Relaxed structures from a DFT study of an O vacancy near the interface of amorphous SiO2 on monolayer MoS2

They can include metastable forms and reference structures, such as a clean host or a free molecule. Learned potentials proposed many of the starting structures, and made any amorphous part.

A reaction's end (H11Mo16NO85S32Si41), relaxed in r2SCAN+rVV10:
186
Lattice="12.6898 0 0 0 10.9897 0 0 0 22.2049" pbc="T T T"
S 0.95 0.241 1.196
S 4.14 0.24 1.196
S 7.308 0.243 1.224
S 10.463 0.235 1.213
S 2.546 2.999 1.188
S 5.729 3.002 1.215
S 8.881 2.999 1.218
S 12.05 2.997 1.189
S 4.144 5.741 1.22
S 10.475 5.74 1.237
S 0.955 5.751 1.195
S 2.568 8.481 1.235
S 5.73 8.481 1.23
S 8.886 8.494 1.243
S 12.034 8.482 1.222
S 7.282 5.725 1.278
Mo 0.954 2.075 2.74
Mo 4.137 2.074 2.744
Mo 7.304 2.076 2.78
Mo 10.469 2.073 2.758
Mo 2.545 4.831 2.753
Mo 5.704 4.814 2.801
Mo 8.896 4.816 2.796
Mo 12.063 4.828 2.758
Mo 0.951 7.582 2.76
Mo 4.139 7.565 2.784
Mo 7.31 7.573 2.799
Mo 10.471 7.57 2.794
Mo 2.547 10.33 2.759
Mo 5.715 10.323 2.775
Mo 8.887 10.318 2.792
Mo 12.059 10.32 2.768
S 7.295 0.246 4.342
S 0.961 0.255 4.312
S 4.121 0.262 4.31
S 10.48 0.25 4.331
S 2.551 2.983 4.282
S 5.706 2.973 4.336
S 8.896 2.979 4.338
S 12.054 2.989 4.28
S 4.112 5.735 4.342
S 10.489 5.732 4.347
S 0.962 5.759 4.3
S 2.539 8.501 4.322
S 5.717 8.491 4.334
S 12.066 8.495 4.334
S 7.303 5.731 4.356
S 8.892 8.49 4.357
H 0.35 4.28 6.19
H 1.582 3.238 6.51
H 4.923 9.201 6.456
N 0.857 3.812 6.938
O 12.131 1.617 6.971
O 4.648 9.882 7.079
H 11.543 0.892 7.203
H 1.331 4.537 7.471
O 9.56 8.911 7.78
H 10.184 8.177 7.907
O 11.268 4.018 7.957
O 7.084 9.681 8.103
Si 12.329 2.738 8.165
Si 5.533 10.029 8.423
O 11.241 6.654 8.566
Si 8.325 8.921 8.822
H 12.069 7.023 8.888
O 5.276 0.539 8.974
O 3.056 2.049 9.114
Si 10.906 5.12 9.071
O 7.97 7.408 9.272
O 9.32 5.125 9.412
O 11.453 2.019 9.488
Si 1.492 2.229 9.54
O 5.444 3.055 9.631
O 5.071 8.968 9.552
Si 4.526 1.741 9.739
O 6.609 5.273 9.68
O 0.944 0.717 9.974
Si 8.035 5.967 9.963
O 8.634 9.726 10.186
O 11.911 4.759 10.288
O 4.039 5.128 10.435
O 11.113 10.581 10.416
Si 12.076 0.894 10.459
Si 5.493 4.427 10.476
O 1.541 5.809 10.71
O 1.359 3.217 10.879
O 3.387 7.594 10.953
Si 4.351 8.861 10.977
Si 9.633 10.585 11.082
O 9.067 1.127 11.205
Si 0.557 4.595 11.164
O 4.398 1.499 11.337
Si 3.036 6.075 11.265
O 3.4 10.13 11.269
O 8.133 5.968 11.582
O 12.278 1.282 12.046
O 5.793 4.268 12.069
O 5.488 8.758 12.14
Si 3.662 0.397 12.259
O 9.135 3.542 12.303
O 10.564 5.859 12.261
O 6.948 2.047 12.529
Si 8.574 2.029 12.462
Si 9.136 5.155 12.542
O 0.679 9.933 12.63
O 9.698 9.966 12.588
O 0.177 4.829 12.736
O 2.264 1.014 12.768
Si 0.723 0.545 12.94
O 3.062 5.827 12.876
O 12.515 7.47 12.981
Si 6 3.159 13.223
Si 11.856 6.017 13.217
O 4.645 10.852 13.446
Si 5.77 9.672 13.455
O 7.251 10.286 13.46
Si 0.659 8.677 13.639
O 9.045 1.208 13.8
Si 8.805 10.58 13.803
O 4.594 2.635 13.867
O 2.184 8.139 13.88
O 8.808 5.42 14.09
Si 2.709 6.641 14.231
O 0.35 0.798 14.489
O 6.809 3.735 14.515
O 11.318 5.956 14.744
O 5.681 8.752 14.771
O 0.006 9.219 15.037
O 1.514 5.962 15.118
O 4.062 6.701 15.129
O 9.251 9.913 15.184
Si 9.784 5.906 15.274
Si 3.961 2.745 15.361
O 2.766 3.805 15.378
O 9.131 7.313 15.732
Si 0.138 10.71 15.671
O 3.384 1.322 15.856
Si 4.859 7.9 15.856
Si 6.669 3.515 16.113
Si 1.734 4.748 16.174
Si 9.143 8.805 16.339
O 5.098 3.257 16.406
O 11.555 0.228 16.494
O 9.797 4.821 16.473
O 7.512 2.212 16.613
O 0.428 3.87 16.614
O 3.801 8.894 16.583
O 1.418 10.727 16.662
O 7.236 4.777 16.969
O 5.886 7.372 17.011
Si 2.526 0.813 17.126
O 7.795 9.14 17.2
O 10.462 8.853 17.252
O 2.35 5.347 17.56
Si 8.715 4.782 17.673
O 9.493 0.995 17.847
Si 11.074 0.748 17.941
O 1.821 2.048 17.893
Si 0.498 2.997 18.004
Si 8.247 1.985 18.053
Si 6.623 8.397 18.054
Si 3.84 9.453 18.104
O 3.507 0.046 18.156
O 11.877 2.112 18.303
O 8.819 3.43 18.554
O 9.039 6.075 18.551
O 12.623 8.318 18.637
O 5.398 9.331 18.616
Si 11.14 8.973 18.708
O 2.716 8.639 18.925
H 6.66 0.688 18.995
O 11.314 10.561 19.042
Si 1.976 5.165 19.147
O 7.219 1.448 19.178
O 0.786 4.041 19.211
O 7.368 7.819 19.367
Si 1.288 8.132 19.524
Si 8.841 7.193 19.694
O 10.094 8.23 19.714
H 3.721 3.914 19.768
O 1.46 6.546 19.789
O 3.274 4.729 20.009
O 0.966 8.988 20.855
O 8.832 6.52 21.15
H 8.07 5.983 21.391
H 1.692 9.117 21.476

A reaction's end (H11Mo16NO85S32Si41), relaxed in r2SCAN+rVV10:
186
Lattice="12.6898 0 0 0 10.9897 0 0 0 22.2049" pbc="T T T"
S 2.45 2.672 1.52
S 5.626 2.666 1.52
S 8.799 2.659 1.52
S 11.969 2.664 1.516
S 0.867 5.416 1.522
S 4.037 5.411 1.526
S 7.21 5.407 1.524
S 10.386 5.41 1.519
S 5.625 8.16 1.526
S 8.8 8.169 1.527
S 11.961 8.152 1.527
S 0.865 10.91 1.525
S 4.035 10.908 1.521
S 7.207 10.906 1.522
S 10.381 10.902 1.516
S 2.461 8.158 1.552
Mo 7.211 1.748 3.078
Mo 10.386 1.744 3.076
Mo 0.865 1.752 3.075
Mo 4.038 1.753 3.072
Mo 2.452 4.499 3.083
Mo 5.623 4.494 3.08
Mo 8.802 4.49 3.074
Mo 11.969 4.497 3.074
Mo 0.861 7.242 3.086
Mo 4.045 7.237 3.087
Mo 7.219 7.243 3.075
Mo 10.378 7.241 3.08
Mo 2.453 10.001 3.088
Mo 5.621 9.996 3.081
Mo 8.793 9.989 3.079
Mo 11.967 9.988 3.076
S 2.452 2.664 4.633
S 5.625 2.663 4.636
S 8.801 2.659 4.637
S 11.969 2.67 4.626
S 0.86 5.41 4.641
S 4.04 5.407 4.642
S 7.216 5.408 4.632
S 10.38 5.405 4.628
S 2.453 8.162 4.641
S 5.636 8.155 4.627
S 8.794 8.157 4.639
S 11.963 8.159 4.639
S 0.859 10.913 4.639
S 4.036 10.923 4.633
S 7.208 10.909 4.639
S 10.378 10.898 4.619
H 4.931 8.71 6.929
H 11.857 1.175 7.073
H 11.784 6.74 7.149
N 10.889 1.256 7.347
H 10.471 0.338 7.433
O 4.678 9.528 7.368
O 10.955 6.649 7.629
O 10.817 3.963 7.747
H 10.194 8.294 7.686
H 1.126 3.026 7.769
O 9.684 9.121 7.759
H 8.177 2.463 7.868
O 7.245 9.957 8.037
Si 10.373 2.508 8.356
Si 5.693 10.139 8.467
O 8.777 2.391 8.615
Si 10.785 5.342 8.601
O 5.285 0.697 8.654
Si 8.423 9.11 8.768
O 3.108 2.124 8.997
Si 1.548 2.502 9.079
O 7.905 7.619 9.12
O 9.318 5.449 9.263
O 0.684 1.16 9.447
O 5.527 3.139 9.466
O 6.583 5.438 9.496
Si 4.594 1.833 9.556
O 11.995 5.348 9.668
O 11.11 2.472 9.829
Si 7.982 6.179 9.818
O 5.575 9.383 9.887
O 1.232 3.595 10.248
O 8.785 9.783 10.187
Si 5.521 4.519 10.296
O 4.016 5.099 10.264
Si 12.038 1.261 10.375
O 1.662 6.172 10.413
O 11.165 10.882 10.4
Si 0.55 5.011 10.629
O 3.807 7.632 10.667
Si 3.15 6.222 11.03
O 4.522 1.493 11.136
Si 4.584 8.958 11.069
Si 9.701 10.729 11.085
O 9.015 1.209 11.195
O 3.483 10.117 11.329
O 8.059 6.118 11.437
O 12.531 1.567 11.893
O 5.849 4.389 11.885
O 10.512 6.005 11.977
Si 3.784 0.49 12.16
O 9.092 3.688 12.183
O 0.156 5.077 12.217
Si 8.565 2.168 12.412
Si 9.103 5.311 12.365
O 5.497 8.755 12.396
O 6.946 2.162 12.492
O 0.724 10.119 12.451
O 2.394 1.155 12.632
O 3.109 6.003 12.645
O 9.794 10.136 12.602
O 12.471 7.672 12.715
Si 0.849 0.712 12.813
Si 11.847 6.188 12.867
Si 6.03 3.342 13.096
O 4.778 0.079 13.376
Si 0.657 8.826 13.416
O 7.335 10.362 13.514
Si 5.821 9.835 13.568
O 4.628 2.828 13.731
O 2.171 8.263 13.658
O 9.07 1.384 13.764
Si 8.88 10.747 13.813
O 8.853 5.615 13.923
Si 2.748 6.787 14.016
O 0.425 0.93 14.354
O 6.835 3.983 14.359
O 11.397 6.03 14.422
O 0.025 9.345 14.833
O 1.57 6.056 14.885
O 4.108 6.889 14.906
O 5.599 9.104 14.981
Si 9.899 6.074 15.059
Si 4.041 2.902 15.245
O 2.795 3.895 15.248
O 9.341 10.133 15.215
O 9.321 7.511 15.52
Si 0.245 10.804 15.515
O 3.556 1.449 15.748
Si 4.809 7.998 15.85
Si 6.742 3.737 15.957
Si 1.766 4.881 15.989
O 5.169 3.486 16.267
O 9.922 5.04 16.301
Si 9.236 8.929 16.279
O 11.727 0.296 16.436
O 7.578 2.413 16.413
O 1.596 10.77 16.401
O 0.474 3.997 16.459
O 3.656 8.758 16.697
O 7.36 4.973 16.813
Si 2.638 0.883 16.95
O 5.886 7.411 16.932
O 7.851 9.138 17.122
O 10.526 8.948 17.237
O 2.387 5.522 17.351
Si 8.847 4.963 17.509
O 9.576 1.152 17.581
O 1.851 2.093 17.674
Si 11.14 0.879 17.816
Si 8.348 2.155 17.829
Si 0.577 3.096 17.832
O 3.586 0.119 18.011
Si 6.648 8.427 17.97
Si 3.836 9.512 18.123
O 11.937 2.25 18.172
O 8.954 3.58 18.339
O 9.161 6.215 18.455
O 5.427 9.375 18.532
O 12.653 8.538 18.735
Si 11.143 9.131 18.716
H 6.773 0.86 18.794
Si 2.074 5.295 18.944
O 7.334 1.62 18.969
O 0.939 4.12 19.034
O 11.265 10.738 18.985
O 2.714 8.891 19.105
O 7.377 7.838 19.29
H 3.948 4.169 19.426
O 1.512 6.632 19.625
Si 8.873 7.275 19.643
Si 1.305 8.233 19.607
O 3.427 4.91 19.744
O 10.077 8.376 19.698
O 8.859 6.58 21.096
O 0.956 8.825 21.067
H 8.096 6.054 21.354
H 1.637 8.758 21.746

A reaction's end (H11Mo16NO85S32Si41), relaxed in r2SCAN+rVV10:
186
Lattice="12.6898 0 0 0 10.9897 0 0 0 22.2049" pbc="T T T"
S 0.858 0.175 1.542
S 4.028 0.183 1.545
S 7.198 0.18 1.539
S 10.377 0.173 1.539
S 2.446 2.931 1.54
S 5.615 2.925 1.542
S 8.789 2.924 1.533
S 11.965 2.93 1.526
S 0.863 5.685 1.537
S 4.029 5.673 1.544
S 7.197 5.663 1.542
S 10.38 5.678 1.536
S 5.614 8.423 1.539
S 8.794 8.428 1.533
S 2.452 8.423 1.575
S 11.954 8.42 1.552
Mo 0.859 2.012 3.09
Mo 4.031 2.013 3.1
Mo 7.205 2.011 3.096
Mo 10.378 2.014 3.086
Mo 2.443 4.761 3.1
Mo 5.614 4.754 3.1
Mo 8.796 4.755 3.091
Mo 11.963 4.767 3.084
Mo 0.851 7.506 3.108
Mo 4.037 7.498 3.105
Mo 7.21 7.503 3.081
Mo 10.371 7.506 3.1
Mo 2.446 10.263 3.108
Mo 5.615 10.257 3.1
Mo 8.783 10.25 3.094
Mo 11.963 10.251 3.103
S 10.364 0.178 4.641
S 11.965 2.946 4.621
S 7.21 5.674 4.647
S 5.634 8.413 4.638
S 8.779 8.416 4.645
S 0.859 0.185 4.658
S 4.033 0.188 4.661
S 7.202 0.182 4.656
S 2.439 2.927 4.655
S 5.619 2.925 4.658
S 8.796 2.927 4.65
S 0.851 5.672 4.659
S 4.031 5.669 4.662
S 10.375 5.67 4.651
S 2.444 8.423 4.663
S 11.953 8.422 4.666
H 10.938 1.067 6.925
H 4.813 8.59 6.926
O 11.82 1.383 7.156
O 4.517 9.326 7.471
H 10.15 8.134 7.626
O 9.613 8.955 7.643
O 11.283 4 7.7
O 11.181 6.704 7.903
H 0.948 8.713 7.922
O 7.126 9.741 7.972
Si 12.035 2.633 8.169
H 11.999 7.31 8.181
Si 5.601 10.006 8.463
O 5.162 0.571 8.582
Si 10.957 5.3 8.651
N 0.382 8.306 8.66
Si 8.375 8.952 8.67
O 2.996 2.119 8.784
O 9.405 5.205 9.149
O 7.969 7.441 9.095
Si 1.447 2.344 9.208
H 12.628 9.077 9.152
H 1.016 7.854 9.313
Si 4.461 1.758 9.415
O 5.443 3.03 9.358
O 6.687 5.227 9.418
O 11.372 2.233 9.644
Si 8.09 5.972 9.729
O 0.898 0.883 9.802
O 12.034 5.141 9.863
O 5.557 9.357 9.943
O 8.741 9.726 10.042
Si 5.556 4.393 10.209
O 4.094 5.078 10.208
O 1.351 3.443 10.437
O 11.182 10.684 10.392
Si 12.096 1.032 10.465
O 1.693 6.035 10.486
O 3.75 7.585 10.628
Si 0.621 4.849 10.785
O 4.327 1.452 11.002
Si 3.21 6.137 11.03
Si 9.666 10.602 10.993
O 9.082 1.133 11.092
Si 4.525 8.899 11.078
O 3.401 10.041 11.312
O 8.161 5.94 11.352
O 5.88 4.246 11.799
O 12.377 1.412 12.019
O 10.587 5.87 12.022
Si 3.7 0.444 12.091
O 9.157 3.554 12.183
Si 8.599 2.042 12.347
O 6.975 2.036 12.399
O 0.24 4.964 12.372
Si 9.164 5.178 12.353
O 5.396 8.665 12.429
O 0.708 10.023 12.496
O 9.683 9.978 12.498
O 2.331 1.092 12.643
O 3.218 5.923 12.646
O 12.5 7.566 12.752
Si 0.806 0.616 12.877
Si 11.889 6.08 12.949
Si 6.053 3.211 13.019
O 4.761 0.059 13.264
Si 0.687 8.72 13.45
O 7.278 10.254 13.518
O 4.639 2.715 13.647
O 2.212 8.172 13.64
Si 5.743 9.786 13.555
O 9.073 1.231 13.688
Si 8.84 10.602 13.75
O 8.867 5.51 13.899
Si 2.8 6.701 14.007
O 6.853 3.843 14.29
O 0.447 0.82 14.429
O 11.391 5.969 14.491
O 1.607 5.969 14.856
O 4.136 6.819 14.925
O 0.075 9.216 14.881
O 5.471 9.131 14.997
O 2.785 3.775 15.143
Si 9.87 5.975 15.075
O 9.358 9.993 15.136
Si 4.033 2.783 15.156
O 9.257 7.396 15.544
Si 0.266 10.676 15.57
O 3.537 1.338 15.678
Si 6.733 3.619 15.892
Si 1.792 4.763 15.932
Si 4.791 7.953 15.869
O 5.156 3.368 16.18
O 9.883 4.932 16.309
Si 9.229 8.842 16.256
O 7.567 2.299 16.362
O 0.485 3.904 16.409
O 11.724 0.159 16.457
O 1.609 10.663 16.464
O 7.321 4.862 16.761
O 3.629 8.639 16.765
Si 2.659 0.808 16.929
O 5.921 7.387 16.904
O 7.856 9.122 17.1
O 10.522 8.854 17.21
O 2.453 5.363 17.291
O 9.58 1.08 17.544
Si 8.788 4.856 17.502
O 1.878 2.031 17.637
Si 11.134 0.79 17.813
Si 8.316 2.039 17.79
Si 0.586 3.015 17.791
O 3.638 0.074 17.981
Si 6.664 8.399 17.956
O 11.957 2.155 18.141
Si 3.841 9.463 18.148
O 8.879 3.471 18.33
O 9.092 6.096 18.466
O 5.439 9.329 18.534
H 6.723 0.717 18.695
O 12.67 8.49 18.692
Si 11.145 9.044 18.689
O 7.299 1.458 18.902
Si 2.102 5.202 18.884
O 0.938 4.054 18.985
O 11.227 10.652 18.986
O 2.711 8.909 19.16
O 7.394 7.808 19.271
H 3.904 4.02 19.486
O 1.563 6.579 19.495
Si 8.865 7.194 19.635
Si 1.312 8.169 19.578
O 3.425 4.815 19.729
O 10.103 8.254 19.664
O 8.835 6.547 21.107
O 0.908 8.656 21.06
H 8.047 6.08 21.402
H 1.587 8.642 21.746

A reaction's end (H11Mo16NO85S32Si41), relaxed in r2SCAN+rVV10:
186
Lattice="12.6898 0 0 0 10.9897 0 0 0 22.2049" pbc="T T T"
S 2.642 2.744 1.523
S 5.828 2.741 1.527
S 8.996 2.734 1.539
S 12.158 2.737 1.532
S 1.054 5.494 1.53
S 4.234 5.488 1.531
S 7.403 5.481 1.544
S 10.577 5.489 1.536
S 5.823 8.236 1.535
S 8.996 8.247 1.547
S 1.053 10.979 1.538
S 4.233 10.977 1.526
S 7.41 10.977 1.541
S 10.577 10.974 1.545
S 2.649 8.235 1.554
S 12.149 8.232 1.552
Mo 1.059 1.823 3.085
Mo 4.239 1.825 3.072
Mo 7.406 1.821 3.092
Mo 10.579 1.818 3.098
Mo 2.646 4.577 3.083
Mo 5.816 4.568 3.092
Mo 8.996 4.567 3.094
Mo 12.162 4.571 3.088
Mo 1.053 7.317 3.098
Mo 4.239 7.315 3.092
Mo 7.41 7.319 3.09
Mo 10.572 7.316 3.102
Mo 2.648 10.075 3.096
Mo 5.818 10.069 3.094
Mo 8.991 10.065 3.109
Mo 12.163 10.064 3.104
S 4.233 0.011 4.638
S 2.657 2.738 4.622
S 5.816 2.736 4.645
S 12.167 2.74 4.641
S 1.058 5.484 4.649
S 4.231 5.484 4.648
S 7.405 5.484 4.648
S 10.576 5.481 4.648
S 2.648 8.237 4.648
S 5.826 8.231 4.644
S 1.063 0 4.655
S 8.991 2.736 4.652
S 8.983 8.227 4.657
S 12.16 8.23 4.663
S 7.399 10.985 4.658
S 10.578 10.979 4.661
H 1.706 3.051 6.842
H 4.604 8.615 7.056
H 10.973 1.539 7.178
O 4.516 9.528 7.345
H 0.216 3.536 7.413
H 8.204 2.236 7.621
H 11.915 6.855 7.559
N 1.15 3.246 7.661
O 10.75 3.992 7.692
H 10.126 8.233 7.7
O 9.589 9.044 7.711
O 10.999 6.661 7.781
O 7.123 9.835 7.949
Si 10.386 2.462 8.161
O 8.799 2.22 8.375
Si 5.594 10.07 8.426
O 5.265 0.643 8.646
Si 10.737 5.302 8.657
Si 8.333 9.064 8.715
O 3.086 2.063 9.002
Si 1.528 2.456 9.099
O 7.863 7.577 9.15
O 9.253 5.387 9.275
O 0.694 1.067 9.417
Si 4.57 1.779 9.549
O 5.498 3.091 9.463
O 6.528 5.405 9.507
O 11.104 2.308 9.619
O 11.92 5.168 9.738
Si 7.928 6.138 9.837
O 5.478 9.279 9.826
O 8.658 9.824 10.1
Si 12.012 1.136 10.279
Si 5.472 4.47 10.293
O 3.966 5.045 10.259
O 11.107 10.778 10.302
O 1.168 3.44 10.362
O 1.585 6.045 10.427
Si 0.498 4.87 10.689
O 3.683 7.58 10.652
Si 3.078 6.149 11.025
Si 4.495 8.895 11.029
Si 9.638 10.7 11
O 9.024 1.211 11.14
O 4.504 1.436 11.129
O 3.418 10.077 11.28
O 8.017 6.07 11.455
O 12.424 1.46 11.821
O 5.8 4.345 11.882
O 10.477 5.979 11.998
Si 3.721 0.441 12.125
O 9.081 3.65 12.176
O 0.102 4.986 12.274
O 5.422 8.702 12.349
Si 8.548 2.129 12.38
Si 9.072 5.27 12.377
O 0.683 10.053 12.415
O 6.928 2.126 12.455
O 9.717 10.082 12.51
O 2.322 1.114 12.564
O 3.061 5.947 12.642
O 12.46 7.6 12.719
Si 0.78 0.655 12.75
Si 11.813 6.13 12.894
Si 5.999 3.287 13.078
O 4.696 0.011 13.354
Si 0.631 8.775 13.4
O 7.271 10.319 13.45
Si 5.76 9.781 13.52
O 2.149 8.227 13.649
O 9.035 1.315 13.719
O 4.599 2.765 13.714
Si 8.824 10.68 13.742
O 8.82 5.551 13.938
Si 2.715 6.745 14.007
O 0.366 0.888 14.292
O 6.799 3.926 14.345
O 11.357 5.99 14.449
O 12.677 9.307 14.806
O 1.533 6.029 14.883
O 4.078 6.838 14.895
O 5.576 9.045 14.936
Si 9.857 6.015 15.079
O 9.297 10.049 15.135
Si 3.999 2.863 15.22
O 2.752 3.856 15.208
O 9.265 7.444 15.541
Si 0.195 10.777 15.469
O 3.511 1.415 15.729
Si 4.783 7.957 15.823
Si 6.695 3.692 15.944
Si 1.733 4.838 15.969
O 5.118 3.456 16.246
Si 9.2 8.888 16.247
O 9.882 4.981 16.323
O 11.676 0.278 16.385
O 7.516 2.361 16.403
O 0.434 3.963 16.433
O 1.542 10.748 16.361
O 3.632 8.732 16.659
O 7.316 4.924 16.804
Si 2.586 0.85 16.925
O 5.861 7.384 16.912
O 7.823 9.123 17.096
O 10.503 8.927 17.191
O 2.365 5.458 17.336
O 9.526 1.105 17.546
Si 8.793 4.905 17.52
O 1.8 2.058 17.654
Si 11.094 0.848 17.773
Si 8.289 2.093 17.815
Si 0.527 3.062 17.806
Si 6.62 8.409 17.942
O 3.529 0.083 17.987
O 11.881 2.222 18.135
Si 3.804 9.48 18.088
O 8.883 3.517 18.344
O 9.103 6.147 18.479
O 5.397 9.36 18.497
O 12.625 8.511 18.722
Si 11.115 9.102 18.675
H 6.719 0.777 18.76
O 7.283 1.532 18.949
Si 2.033 5.246 18.926
O 11.237 10.71 18.941
O 0.884 4.084 19.012
O 2.692 8.84 19.069
O 7.346 7.822 19.264
H 3.895 4.114 19.429
O 1.473 6.591 19.592
Si 8.836 7.253 19.63
Si 1.283 8.194 19.582
O 10.045 8.348 19.649
O 3.374 4.855 19.743
O 8.831 6.615 21.108
O 0.967 8.783 21.052
H 8.091 6.065 21.38
H 1.678 8.75 21.702

A reaction's end (H11Mo16NO85S32Si41), relaxed in HSE06+D3(BJ):
186
Lattice="12.6898 0 0 0 10.9897 0 0 0 22.2049" pbc="T T T"
S 0.815 0.244 1.566
S 7.155 0.249 1.562
S 10.334 0.242 1.563
S 3.985 0.252 1.568
S 2.402 2.999 1.566
S 5.572 2.993 1.568
S 8.746 2.992 1.559
S 11.921 2.998 1.552
S 3.986 5.738 1.568
S 7.154 5.729 1.566
S 10.338 5.745 1.561
S 0.82 5.751 1.562
S 2.409 8.491 1.598
S 5.571 8.491 1.563
S 8.752 8.496 1.555
S 11.911 8.489 1.572
Mo 0.815 2.08 3.096
Mo 3.988 2.081 3.106
Mo 7.162 2.079 3.102
Mo 10.334 2.082 3.091
Mo 2.4 4.829 3.105
Mo 5.571 4.822 3.106
Mo 8.753 4.823 3.096
Mo 11.92 4.834 3.09
Mo 0.807 7.573 3.11
Mo 3.993 7.564 3.108
Mo 7.169 7.571 3.084
Mo 10.328 7.574 3.101
Mo 2.403 10.331 3.111
Mo 5.572 10.326 3.103
Mo 8.739 10.318 3.097
Mo 11.921 10.319 3.106
S 7.159 0.248 4.639
S 10.321 0.246 4.624
S 0.817 0.252 4.641
S 3.989 0.255 4.645
S 2.395 2.994 4.641
S 5.576 2.992 4.644
S 8.753 2.995 4.636
S 11.921 3.013 4.607
S 0.808 5.741 4.643
S 3.987 5.736 4.646
S 7.168 5.743 4.631
S 10.332 5.74 4.634
S 2.4 8.49 4.643
S 5.591 8.479 4.616
S 8.737 8.484 4.626
S 11.91 8.49 4.646
H 4.856 8.726 6.776
H 10.951 1.092 6.879
O 11.826 1.403 7.123
O 4.508 9.323 7.444
H 1.298 8.25 7.501
O 9.563 8.893 7.631
O 11.291 3.993 7.715
H 10.134 8.101 7.661
O 11.196 6.692 7.901
H 12.082 7.205 8.018
O 7.1 9.716 7.97
Si 12.035 2.621 8.168
N 0.673 8.116 8.287
Si 5.576 9.997 8.45
O 5.156 0.565 8.591
H 0.392 9.04 8.598
Si 10.969 5.294 8.658
Si 8.344 8.93 8.675
O 2.986 2.105 8.791
H 1.218 7.703 9.037
O 9.417 5.229 9.147
O 7.939 7.433 9.144
Si 1.436 2.322 9.208
Si 4.448 1.743 9.427
O 5.429 3.013 9.387
O 6.71 5.182 9.445
O 11.368 2.199 9.63
O 0.887 0.858 9.784
Si 8.094 5.958 9.752
O 12.041 5.133 9.867
O 5.508 9.335 9.916
O 8.726 9.737 10.02
Si 5.566 4.371 10.239
O 4.12 5.079 10.235
O 1.335 3.418 10.435
O 11.161 10.672 10.402
Si 12.09 1.002 10.455
O 1.709 5.999 10.483
O 3.74 7.568 10.672
Si 0.625 4.83 10.786
O 4.304 1.423 11.006
Si 9.645 10.593 10.989
O 9.063 1.122 11.105
Si 3.213 6.115 11.053
Si 4.519 8.887 11.085
O 3.394 10.018 11.335
O 8.177 5.907 11.371
O 5.88 4.221 11.827
O 12.385 1.381 12.005
O 10.594 5.843 12.036
Si 3.69 0.422 12.103
O 9.175 3.531 12.212
O 6.991 2.036 12.449
Si 8.609 2.025 12.37
O 0.247 4.954 12.37
Si 9.178 5.153 12.374
O 5.429 8.678 12.409
O 0.714 9.996 12.514
O 9.642 9.95 12.483
O 2.325 1.064 12.661
O 3.201 5.891 12.663
O 12.486 7.55 12.773
Si 0.799 0.59 12.878
Si 11.894 6.059 12.957
Si 6.067 3.208 13.06
O 4.756 0.048 13.269
Si 0.681 8.696 13.466
Si 5.742 9.782 13.557
O 7.27 10.256 13.558
O 9.095 1.201 13.695
O 4.663 2.708 13.698
O 2.193 8.127 13.663
Si 8.839 10.579 13.753
O 8.886 5.491 13.918
Si 2.79 6.664 14.025
O 6.861 3.854 14.325
O 0.417 0.802 14.421
O 11.405 5.934 14.497
O 1.619 5.924 14.889
O 4.134 6.793 14.924
O 0.079 9.203 14.893
O 5.446 9.108 14.982
Si 9.891 5.954 15.088
O 9.373 9.96 15.126
Si 4.069 2.773 15.207
O 2.811 3.747 15.204
O 9.29 7.375 15.554
Si 0.28 10.664 15.568
O 3.595 1.329 15.739
Si 6.759 3.618 15.924
Si 4.788 7.929 15.859
Si 1.808 4.732 15.974
O 5.189 3.368 16.223
O 9.906 4.925 16.331
Si 9.24 8.822 16.255
O 7.592 2.295 16.379
O 1.646 10.653 16.419
O 11.767 0.137 16.492
O 0.51 3.866 16.452
O 7.355 4.849 16.799
O 3.633 8.601 16.767
Si 2.682 0.775 16.948
O 5.928 7.365 16.879
O 7.857 9.095 17.08
O 10.515 8.847 17.227
O 2.453 5.344 17.333
O 9.608 1.064 17.541
Si 8.824 4.835 17.529
O 1.888 1.979 17.667
Si 11.155 0.767 17.834
Si 8.349 2.021 17.796
Si 0.611 2.974 17.828
Si 6.67 8.368 17.935
O 3.628 0.017 18.009
O 11.977 2.125 18.177
Si 3.842 9.408 18.155
O 8.918 3.444 18.341
O 9.131 6.051 18.517
O 5.441 9.279 18.53
H 6.759 0.703 18.701
O 12.664 8.471 18.715
Si 11.142 9.026 18.704
O 7.339 1.436 18.909
Si 2.101 5.181 18.921
O 0.971 4.004 19.024
O 11.226 10.63 19.005
O 7.407 7.771 19.24
O 2.716 8.838 19.16
H 3.941 4.061 19.519
O 1.521 6.541 19.525
Si 8.869 7.175 19.648
Si 1.304 8.136 19.594
O 10.103 8.236 19.676
O 3.432 4.831 19.768
O 8.803 6.568 21.133
O 0.927 8.643 21.073
H 8.004 6.132 21.432
H 1.608 8.628 21.752
